Crystal	Space group	Method	Compression modulus [GPa]
rhombohedral Al5 Ga1 In1 Sb7	R3m, No. 160	PBEsol	52